Simulation summary

Within r2SCAN+rVV10 with HSE06 band edges, the tetragonal ScVO4(101)/hexagonal CuAlO2(10-10) heterojunction is found to have a valence offset (film less substrate) of -2.50 eV and a conduction offset (film less substrate) of -1.86 eV.
Within r2SCAN+rVV10 with HSE06 band edges, C2/c CaAl4O7(110) on Fd-3m Ge(111) is found to have a valence offset (film less substrate) of -4.27 eV and a conduction offset (film less substrate) of 0.934 eV.
the tetragonal CuBSe2(101)/hexagonal MoTe2(0001) heterojunction was studied in r2SCAN+rVV10 with HSE06 band edges, where its valence offset (film less substrate) equals 0.283 eV and its conduction offset (film less substrate) equals 1.42 eV.
Within r2SCAN+rVV10 with HSE06 band edges, the cubic CdS(110)/monoclinic HgCdO2(11-1) heterojunction is found to have a valence offset (film less substrate) of 0.155 eV and a conduction offset (film less substrate) of 0.415 eV.
the monoclinic NdSe2(100)/cubic BaSnO3(100) heterojunction was studied in r2SCAN+rVV10 with HSE06 band edges (remark: 4f levels left out), where its valence offset (film less substrate) equals 2.86 eV and its conduction offset (film less substrate) equals 0.718 eV.
Within r2SCAN+rVV10 with HSE06 band edges, the tetragonal InGaAs2(100) [zincblende (110)]/tetragonal CuGaS2(110) heterojunction is found to have a valence offset (film less substrate) of 0.641 eV and a conduction offset (film less substrate) of -0.984 eV.
Within r2SCAN+rVV10 with HSE06 band edges, the cubic GaN(110)/tetragonal Rb2CaH4(001) heterojunction, fit 2 is found to have a valence offset (film less substrate) of 1.61 eV and a conduction offset (film less substrate) of 0.191 eV.
Within r2SCAN+rVV10 with HSE06 band edges, P-3m1 Ag2BaS2(0001) on Fd-3m Si(111) is found to have a valence offset (film less substrate) of -1.17 eV and a conduction offset (film less substrate) of -0.296 eV.
Within r2SCAN+rVV10 with HSE06 band edges, the tetragonal AuBr(001)/orthorhombic MoO3(100) heterojunction is found to have a valence offset (film less substrate) of 2.59 eV and a conduction offset (film less substrate) of 1.89 eV.
P42/nmc HfO2(001) on Pnnm FeAs2(010) was studied in r2SCAN+rVV10 with HSE06 band edges, where its valence offset (film less substrate) equals -3.53 eV and its conduction offset (film less substrate) equals 1.45 eV.
Fm-3m PbS(100) on Fd-3m Ge(100) was studied in r2SCAN+rVV10 with HSE06 band edges, where its valence offset (film less substrate) equals -0.124 eV and its conduction offset (film less substrate) equals -0.351 eV.
I-42m Cu2ZnGeSe4(001) on I-42d SiO2(001) was studied in r2SCAN+rVV10 with HSE06 band edges, where its valence offset (film less substrate) equals 3.84 eV and its conduction offset (film less substrate) equals -3.19 eV.
P-3m1 SrZn2As2(0001) on P63/m Sr3GaN3(0001) was studied in r2SCAN+rVV10 with HSE06 band edges, where its valence offset (film less substrate) equals 1.49 eV and its conduction offset (film less substrate) equals 1.16 eV.
the GaSe(0001) (P63/mmc)/trigonal MgBe2N2(0001) heterojunction was studied in r2SCAN+rVV10 with HSE06 band edges, where its valence offset (film less substrate) equals -0.272 eV and its conduction offset (film less substrate) equals -3.91 eV.
Within r2SCAN+rVV10 with HSE06 band edges, P-1 HfZrO4(001) [baddeleyite (001)] on Pmc21 AlGaN2(100) [wurtzite (11-20)] is found to have a valence offset (film less substrate) of -1.08 eV and a conduction offset (film less substrate) of -0.102 eV.
the trigonal SrMg2Sb2(0001)/cubic BaSnO3(100) heterojunction, fit 2 was studied in r2SCAN+rVV10 with HSE06 band edges, where its valence offset (film less substrate) equals 2.86 eV and its conduction offset (film less substrate) equals 1.57 eV.
Within r2SCAN+rVV10 with HSE06 band edges, the monoclinic Ba3P14(010)/tetragonal SnO2(110) heterojunction is found to have a valence offset (film less substrate) of 2.04 eV and a conduction offset (film less substrate) of 1.62 eV.
P4/nmm CaHI(001) on R-3 CaSnO3(10-14), fit 2 was studied in r2SCAN+rVV10 with HSE06 band edges, where its valence offset (film less substrate) equals 1.03 eV and its conduction offset (film less substrate) equals 0.139 eV.
Within r2SCAN+rVV10 with HSE06 band edges, the cubic MgO(100)/cubic AgSbF6(100) heterojunction is found to have a valence offset (film less substrate) of 2.08 eV and a conduction offset (film less substrate) of 5.44 eV.
Fd-3m ZnGa2O4(100) on Fm-3m MgO(100) was studied in r2SCAN+rVV10 with HSE06 band edges, where its valence offset (film less substrate) equals -1.95 eV and its conduction offset (film less substrate) equals -4.23 eV.
the cubic BaSe(100)/orthorhombic Ca2Ge(100) heterojunction was studied in r2SCAN+rVV10 with HSE06 band edges, where its valence offset (film less substrate) equals -2.39 eV and its conduction offset (film less substrate) equals -0.421 eV.
Within r2SCAN+rVV10 with HSE06 band edges, the tetragonal ZnP2(001)/rhombohedral GaGeTe(0001) heterojunction is found to have a valence offset (film less substrate) of -0.446 eV and a conduction offset (film less substrate) of 0.875 eV.
Within r2SCAN+rVV10 with HSE06 band edges, the hexagonal BN(0001)/orthorhombic RuP2(010) heterojunction is found to have a valence offset (film less substrate) of -0.915 eV and a conduction offset (film less substrate) of 3.56 eV.
the hexagonal YCuO2(11-20)/orthorhombic CaNb2O4(100) heterojunction was studied in r2SCAN+rVV10 with HSE06 band edges, where its valence offset (film less substrate) equals -0.963 eV and its conduction offset (film less substrate) equals 0.873 eV.
Within r2SCAN+rVV10 with HSE06 band edges, Fm-3m Cs2PtCl6(111) on Fd-3m Ge(111) is found to have a valence offset (film less substrate) of -1.21 eV and a conduction offset (film less substrate) of 1.28 eV.
Within r2SCAN+rVV10 with HSE06 band edges, the cubic GaAs(110)/cubic CaO(100) heterojunction is found to have a valence offset (film less substrate) of 1.82 eV and a conduction offset (film less substrate) of -2.19 eV.
the orthorhombic Cu2MgSiS4(010)/tetragonal ZrO2(101) heterojunction was studied in r2SCAN+rVV10 with HSE06 band edges, where its valence offset (film less substrate) equals 3.23 eV and its conduction offset (film less substrate) equals 0.642 eV.
the hexagonal BeO(11-20)/tetragonal CuGaS2(101) heterojunction was studied in r2SCAN+rVV10 with HSE06 band edges, where its valence offset (film less substrate) equals -3.18 eV and its conduction offset (film less substrate) equals 4.23 eV.
Within r2SCAN+rVV10 with HSE06 band edges, the orthorhombic ThS2(011)/cubic AlAs(110) heterojunction is found to have a valence offset (film less substrate) of -1.04 eV and a conduction offset (film less substrate) of -1.37 eV.
the monoclinic ScTaO4(010)/monoclinic MgWO4(010) heterojunction was studied in r2SCAN+rVV10 with HSE06 band edges, where its valence offset (film less substrate) equals 0.435 eV and its conduction offset (film less substrate) equals 1.41 eV.
Within r2SCAN+rVV10 with HSE06 band edges, the orthorhombic RuGa2(001)/rhombohedral Al2O3(0001) heterojunction is found to have a valence offset (film less substrate) of 3.96 eV and a conduction offset (film less substrate) of -3.64 eV.
the trigonal SnS2(0001)/tetragonal MgF2(110) heterojunction, fit 2 was studied in r2SCAN+rVV10 with HSE06 band edges, where its valence offset (film less substrate) equals 4.06 eV and its conduction offset (film less substrate) equals -3.29 eV.